Simulation summary

PBEsol run on HgPbZnCdS4 (Cm) finished: reciprocal of the direction-averaged inverse hole effective mass = 1.073 m_0
r2SCAN run on sodium silver indium selenide NaAgIn₂Se₄ (Aem2) finished: reciprocal of the direction-averaged inverse hole effective mass = 1.131 m_0
TASK run on AlPS₂Se₂ (P1) (remark: doubtful) finished: reciprocal of the direction-averaged inverse hole effective mass = 0.927 m_0
HSE06 run on orthorhombic tridymite (SiO₂) (C222₁), +1.8% shear strain between [001] and [100] (remark: doubtful) finished: reciprocal of the direction-averaged inverse hole effective mass = 2.124 m_0
GLLB-SC run on CBr3F (Pnma) (remark: doubtful) finished: reciprocal of the direction-averaged inverse hole effective mass = 3.645 m_0
PBEsol run on AgGaSeSO₈ (C2/m), C2/m order with 100% unlike pairs (remark: doubtful) finished: reciprocal of the direction-averaged inverse hole effective mass = 4.872 m_0
MS1 run on InB₃N₄ (Amm2) finished: reciprocal of the direction-averaged inverse hole effective mass = 0.545 m_0
rVV10 run on C₁₆H₆S₆ (C2/c), at 2 GPa finished: reciprocal of the direction-averaged inverse hole effective mass = 1.033 m_0
GLLB-SC run on LiNbO3-type ZnSnO3 (R3c) (remark: doubtful) finished: reciprocal of the direction-averaged inverse hole effective mass = 2.405 m_0
rVV10 run on C10H10Br4N2Pt (C2/m), on the lattice of C10H10Cl4N2Pt (remark: doubtful) finished: reciprocal of the direction-averaged inverse hole effective mass = 1.908 m_0
HSE06+D3 run on alpha-oxygen (O) (remark: doubtful) finished: reciprocal of the direction-averaged inverse hole effective mass = 5.352 m_0
PBEsol+D3(BJ) run on Cu₂CdSiTe₄ (Ama2), +6.75% shear strain between [100] and [010] finished: reciprocal of the direction-averaged inverse hole effective mass = 0.163 m_0
rVV10 run on C₁₂H₁₈As₂O₅ (P1), at 1.5 GPa finished: reciprocal of the direction-averaged inverse hole effective mass = 0.551 m_0
rev-vdW-DF2 run on MoH₃F₃ (R3m), at 12 GPa finished: reciprocal of the direction-averaged inverse hole effective mass = 1.472 m_0
GLLB-SC run on ordered ZnS₀.₅Se₀.₂₅Te₀.₂₅ (P3m1), +1% uniaxial strain along [0001] finished: reciprocal of the direction-averaged inverse hole effective mass = 0.312 m_0
r2SCAN run on ordered Sn₀.₁₂₅Ge₀.₈₇₅Se₀.₁₂₅Te₀.₈₇₅ (Cm) finished: reciprocal of the direction-averaged inverse hole effective mass = 0.142 m_0
LAK run on CoRh₃As₄P₄ (P1) finished: reciprocal of the direction-averaged inverse hole effective mass = 0.281 m_0
PBEsol run on Mg4SSe2Te (C222), +0.8% uniaxial strain along [001] finished: reciprocal of the direction-averaged inverse hole effective mass = 1.327 m_0, energy difference ΔE with respect to the unstrained lattice = 0.113 meV/atom, uniaxial normal stress (compression negative) = 0.185 GPa
r2SCAN run on SrHfN₂O₈ (P-3) finished: reciprocal of the direction-averaged inverse hole effective mass = 1.725 m_0
LAK run on ScAl4N5 (Immm), -1.2% biaxial strain in the (001) plane finished: reciprocal of the direction-averaged inverse hole effective mass = 0.516 m_0, energy difference ΔE with respect to the unstrained lattice = 5.180 meV/atom, average in-plane stress (tensile positive) = -8.012 GPa
r²SCAN-L run on ordered GeS₀.₂₅Se₀.₅Te₀.₂₅ (R3m) finished: reciprocal of the direction-averaged inverse hole effective mass = 0.475 m_0
r2SCAN run on ordered Ba₀.₂₅Ca₀.₇₅O₃ (C2) finished: reciprocal of the direction-averaged inverse hole effective mass = 2.586 m_0, median energy of optical transitions = 10.54 eV
WC run on Sc3O4Br (P4/mmm) (remark: doubtful) finished: reciprocal of the direction-averaged inverse hole effective mass = 0.949 m_0
OFR2 run on ordered Sr₂AsCl₀.₅Br₀.₅ (P-1) finished: reciprocal of the direction-averaged inverse hole effective mass = 0.373 m_0